Simulation summary

HoSF (P4/nmm), at 300 K by DFT (r2SCAN) -> 50% quantile of the κL-weighted phonon frequency distribution 66 cm⁻¹, 90% quantile of the κL-weighted phonon frequency distribution 222 cm⁻¹
calcium gallium aluminum selenide CaGaAlSe₄ (P4/nbm), T = 600 K by r2SCAN+rVV10 -> 50% quantile of the κL-weighted phonon frequency distribution 48 cm⁻¹, 90% quantile of the κL-weighted phonon frequency distribution 148 cm⁻¹
SnGeMoO₆ (P4₂nm), T = 600 K by DFT (r2SCAN) -> 50% quantile of the κL-weighted phonon frequency distribution 92 cm⁻¹, 90% quantile of the κL-weighted phonon frequency distribution 247 cm⁻¹
Cd₂Ge₂AsP₃ (C2), T = 600 K by DFT (r2SCAN) -> 50% quantile of the κL-weighted phonon frequency distribution 33 cm⁻¹, 90% quantile of the κL-weighted phonon frequency distribution 82 cm⁻¹
Y3AlO6 (Cmc21), at 300 K by DFT (r2SCAN) -> 50% quantile of the κL-weighted phonon frequency distribution 70 cm⁻¹, 90% quantile of the κL-weighted phonon frequency distribution 203 cm⁻¹
Ba3Sc2MoO9 (P-3m1), at 600 K by DFT (r2SCAN) -> 50% quantile of the κL-weighted phonon frequency distribution 65 cm⁻¹, 90% quantile of the κL-weighted phonon frequency distribution 307 cm⁻¹
MgPt(BO3)2 (R-3), at 600 K by DFT (r2SCAN) -> 50% quantile of the κL-weighted phonon frequency distribution 98 cm⁻¹, 90% quantile of the κL-weighted phonon frequency distribution 244 cm⁻¹
indium aluminum nitride InAl₂N₃ (Cc), T = 600 K by DFT (r2SCAN) -> 50% quantile of the κL-weighted phonon frequency distribution 77 cm⁻¹, 90% quantile of the κL-weighted phonon frequency distribution 289 cm⁻¹
LiSrBO3 (P21/c), at 300 K by DFT (r2SCAN) -> 50% quantile of the κL-weighted phonon frequency distribution 61 cm⁻¹, 90% quantile of the κL-weighted phonon frequency distribution 124 cm⁻¹
cobalt iron tin oxide Co₂FeSnO₆ (R3), T = 600 K by r2SCAN+U -> 50% quantile of the κL-weighted phonon frequency distribution 74 cm⁻¹, 90% quantile of the κL-weighted phonon frequency distribution 178 cm⁻¹
strontium gallium nitride Sr₃Ga₃N₅ (P1̄), T = 300 K by DFT (r2SCAN) -> 50% quantile of the κL-weighted phonon frequency distribution 45 cm⁻¹, 90% quantile of the κL-weighted phonon frequency distribution 146 cm⁻¹
barium iron tungsten oxide Ba₃Fe₂WO₉ (P6₃mc), T = 300 K by r2SCAN+U -> 50% quantile of the κL-weighted phonon frequency distribution 52 cm⁻¹, 90% quantile of the κL-weighted phonon frequency distribution 177 cm⁻¹
platinum selenide PtSe₄ (P2₁/c), T = 300 K by r2SCAN+rVV10 -> 50% quantile of the κL-weighted phonon frequency distribution 35 cm⁻¹, 90% quantile of the κL-weighted phonon frequency distribution 102 cm⁻¹
zinc diphosphide (Pna2₁), T = 300 K by DFT (r2SCAN) -> 50% quantile of the κL-weighted phonon frequency distribution 47 cm⁻¹, 90% quantile of the κL-weighted phonon frequency distribution 88 cm⁻¹
In₇GeIrO₈ (F4̄3m), T = 600 K by DFT (r2SCAN) -> 50% quantile of the κL-weighted phonon frequency distribution 41 cm⁻¹, 90% quantile of the κL-weighted phonon frequency distribution 110 cm⁻¹
barium calcium phosphide BaCa₂P₂ (P3̄m1), T = 300 K by r2SCAN+rVV10 -> 50% quantile of the κL-weighted phonon frequency distribution 47 cm⁻¹, 90% quantile of the κL-weighted phonon frequency distribution 182 cm⁻¹